Simulation summary

- ilmenite-type MnSnO3 (R-3): HSE maximum spin magnetic moment on a single atom 4.574 μ_B
- Mo2TaZrSi4 (Pmm2): RPBE (remark: doubtful: it includes the strain energy of another functional's geometry) E_form -0.18 eV atom⁻¹
- Ge5C3 (P-43m): PW91 (remark: without LO-TO splitting) ω_max(Γ) 575 cm-1
- PbSrRu2O6 (Fm-3m), at 6 GPa: SCAN electron spin polarization in an energy window around E_F -89.02 %